First-principles data

1. diamond cubic Si (space group Fd-3m), Cl on Si's site, charge +2, spin 1/2, about C2v symmetry, nucleus: Si with 3 Si at 2.31 to 2.32 Å, with the most spin, mean of 2 alike: HSE06 (remark: the isotropic part lacks core polarization) principal ²⁹Si hyperfine value (smallest in size) -17.7 MHz, principal ²⁹Si hyperfine value (middle in size) -17.8 MHz, principal ²⁹Si hyperfine value (largest in size) -98.9 MHz